r2SCAN-L run on Ag-In-Sn compound Ag2In3Sn (Fmm2) (remark: doubtful) finished: E_mix (ref. AgIn2 and AgSn2, both I4/mcm) = -13.62 meV atom⁻¹